Computed values

optB88-vdW//rev-vdW-DF2 gives CH3NC(CH3)NCH2 adsorbed on Cu(111) (remark: the same calculation in rev-vdW-DF2 missed its lab check on binding energies) a Gibbs adsorption energy within the harmonic approximation at 200 °C and 10 Pa of -0.13 eV, a Gibbs adsorption energy within the harmonic approximation at 300 °C and 10 Pa of 0.16 eV and a Gibbs adsorption energy within the harmonic approximation at 400 °C and 10 Pa of 0.45 eV.
r2SCAN+rVV10 predicts that the reaction O-WCl3(OH)* + H2O → O-WCl2(OH)2* + HCl (co-reactant's ligand exchange; following O-H* + WCl5 → O-WCl4* + HCl and then O-WCl4* + H2O → O-WCl3(OH)* + HCl; the grafted W is bonded to one O and one OH of the surface) on α-cristobalite SiO$_{2}$(101) with single silanols (one OH per surface Si) at 4.9 per nm² (slab model with a 1.63 nm² lateral cell) (remark: not checked against measurements) has a reactant adsorption energy (negative if bound) of -1.21 eV, a ΔE$_{rxn}$ from the separated reactants to the separated products of 0.23 eV, an energy change from the separated reactants to the separated products, at the energetically preferred site found of 0.15 eV, an E$_{rxn}$ with the gaseous product still adsorbed, relative to the separated reactants of -0.20 eV and an energy of desorption of the gaseous product of 0.43 eV.
DD-PBE0 on HSE06 geometries predicts that sulfur at the nitrogen position in wurtzite aluminum nitride [P6$_{3}$mc] (charge 0, spin 1/2, about Cs symmetry, nucleus: N with 4 Al at 1.86 to 1.90 Å, 1.88 Å from the atom with the most spin, mean of 2 alike) has a ¹⁴N Fermi contact hyperfine constant of 36.8 MHz, a dipolar hyperfine coupling T of ¹⁴N (A∥ = A$_{iso}$ + 2T) of 2.19 MHz, a ¹⁴N nuclear quadrupole coupling constant of -0.46 MHz and a site spin magnetisation (Voronoi-cell integration) of 0.058 electrons.
ωB97M-V/C-PCM//B3LYP-D4 gives aqueous-phase scission of the silicon–oxygen bond in Si(OH)$_{2}$F-OSi(OH)$_{3}$ (a molecular model for SiO$_{2}$) by the HF$_{2}$⁻ ion (with 6 extra explicit water molecules and 1 M etchant, via an associative route other than the lowest route identified) (remark: this method missed its lab check) an effective activation Gibbs energy at 25 °C (maximum rise above the lowest preceding minimum, reactants included) of 37.2 kJ/mol.
RPBE//rev-vdW-DF2 gives CHCHCHCHC adsorbed on Si-terminated HfSi(210) (axes b < c < a) (remark: the same calculation in rev-vdW-DF2 missed its lab check) an energy of formation from CH$_{4}$(g) and H$_{2}$(g) of 6.82 eV.
HSE06 on r2SCAN geometries predicts that an O atom (bonded to 3 Ga and 1 Zn; 2.62 Å from the defect) at interstitial H (charge -1; as H on metal; nearest metals Ga at 1.5 Å, Zn at 2.2 Å, Ga at 2.7 Å, Ga at 3.0 Å and Ga at 3.3 Å) in Ga-Zn-O in the amorphous phase (Ga:Zn at. ratio 5:1) (remark: such values missed their lab check; a learned potential made the glass; usually not the lowest form at this charge; includes a lasting rearrangement of the glass; the sign means little, as η is near 1) has a C_Q (e²qQ/h) of ¹⁷O of 4.54 MHz.
r2SCAN+rVV10 predicts that the reaction Si-O + HBr → Si-Br + H-O of one molecule with one Si-O bond in organosilicate glass (SiCOH) with CH3/Si = 1/3 (Si$_{30}$C$_{10}$O$_{55}$H$_{30}$ model) (reactant geometry with the molecule by one typical bond, r(Si–O) = 1.62 Å, θ(Si–O–Si) = 137°, CN(attacked Si) = 4 O, CN(leaving O) = 2 Si) (remark: the glass is a bond-switching model) has an attacked-Si Bader charge of 3.27 e, a Bader effective charge of the departing O atom of -1.64 e, a Bader charge q of the Br from the incoming molecule of -0.23 e and a Bader effective charge of the H atom that undergoes transfer of 0.23 e.
one-shot HSE06 on r2SCAN+rVV10 orbitals and geometries gives a polar o-phase (Pca21) ZrO$_{2}$ (011) film with 8 layers of metal ions and vacuum on both sides (1 by 2 cell, polar axis c, positive face takes up 3 OH⁻ and negative face an equal number of H⁺ per 76 Å² cell) (remark: not checked against measurements; the bare film is only metastable; it may have no barrier to the lower form; sensitive to the arrangement of H; only metastable) an ionisation potential shift relative to the clean slab (measured from the bulk valence band maximum, averaged over the two faces) of 0.42 eV.